First-principles data

In3 Zr5, (110) slab, film thickness ca. 8 Å, Miller indices {101} in the underlying tetragonal lattice, Sn substitution at the outermost In positions
functional: PBEsol
average DOS within approximately ±0.2 eV of the Fermi level: 1.145 states/eV per atom

tetragonal As1 Br2 Ca3 Cl1 [P4/mmm, No. 123]
functional: rev-vdW-DF2
calculated largest E_g near the Fermi energy: 1.589 eV
calculated gap between the highest occupied and lowest unoccupied levels: 1.589 eV

monoclinic K1 Na1 O4 Zn3 [Cm, No. 8], neutral O monovacancy (next to 3 Zn), relative to the pure elements, supercell of 27 atoms
functional: r²SCAN
defect formation energy: 4.02 eV

HgZn4Se2Te3 [R3m], (11-20) surface, 6.3 Å film
functional: PBEsol
IP: 5.30 eV

V2Fe3Si [P63/mmc], (10-10) surface, 4.0 Å film
functional: r²SCAN
remark: doubtful
work function φ: 4.21 eV

tetragonal Bi1 N1 O1 Th2 [I-4m2, No. 119]
functional: MACE-MPA-0 (machine-learned potential)
bulk modulus K: 91 GPa

monoclinic As6 Mo1 Ta1 W2 [Cm, No. 8], neutral Ta-on-W antisite defect (6-fold site), calculated in a cell of 30 atoms
functional: r2SCAN+rVV10
average DOS within approximately ±0.4 eV of the Fermi level: 0.395 states/eV per atom

SrIr4Ga2Ge4 [I-42m], (001) surface, 13.4 Å film
functional: r²SCAN
average DOS within approximately ±0.2 eV of the Fermi level: 0.344 states/eV per atom

orthorhombic Cd1 Cu2 Hf1 S4 [Fmm2, No. 42]
functional: HSE06
remark: doubtful
hole conductivity effective mass (directional harmonic mean): 1.299 m_e

rhombohedral Pd1 Pt2 Sb2 [R-3m, No. 166], In atom occupying a Sb lattice site, 1 in every 14 substituted
functional: PBEsol
average DOS within approximately ±0.4 eV of the Fermi level: 0.405 states/eV per atom

triclinic Cu2 S1 Se3 Sn1 Zn1 [P1, No. 1], Cl atom occupying a S lattice site, 1 in every 4 substituted
functional: SevenNet-l3i5 (machine-learned potential)
ΔE_sub: 0.04 eV

(100)-oriented monoclinic Ca3 N2 surface [C2/m, No. 12], 12.1 Å slab
functional: r2SCAN+rVV10
IP: 2.69 eV

VRh3 [Pm-3m], (111) surface, 8.7 Å film
functional: r2SCAN+D3(BJ)
average DOS within approximately ±0.2 eV of the Fermi level: 1.035 states/eV per atom

orthorhombic Ag1 Nb1 O7 Se2 [Cmcm, No. 63], Al atom occupying a Se lattice site, 1 in every 8 substituted
functional: rVV10
net spin magnetization integrated over the cell: 1 Bohr magnetons
largest single-site spin moment (m_max): 0.287 Bohr magnetons

triclinic Pt3 S1 Se3 Te2 [P1, No. 1], I atom occupying a Te lattice site (site 1 of 2), 1 in every 8 substituted
functional: PBEsol
a-axis lattice constant: 3.827 Å
b-axis lattice constant: 5.012 Å
unit-cell parameter c: 10.11 Å
average distance from the impurity site to the 3 nearest atoms: 2.718 Å
ΔV/V (per-atom volumes): 0.640 %

trigonal Cd6 S1 Se5 [P31m, No. 157], neutral interstitial O, calculated in a cell of 36 atoms
functional: HISS+SOC
calculated largest E_g near the Fermi energy: 1.971 eV
calculated gap between the highest occupied and lowest unoccupied levels: 1.971 eV